Simulation summary

MoVS₄, neutral missing S atom (Va_S) (next to 1 Mo and 2 V) in a sheet, 36-atom host supercell; PBEsol; average DOS within approximately ±0.4 eV of the Fermi level: 0.430 states/eV per atom
AuCu₄Mg₄ (#139); r2SCAN+SOC; average DOS within approximately ±0.4 eV of the Fermi level: 0.297 states/eV per atom
Ti2ZrMoC4 (R3m), Lu substituting for Zr, 1 in 4; PBEsol; average DOS within approximately ±0.4 eV of the Fermi level: 0.273 states/eV per atom
Pd₂NiAu (#123); r2SCAN; average DOS within approximately ±0.4 eV of the Fermi level: 0.773 states/eV per atom; highest spin moment of any atom: 1.046 μB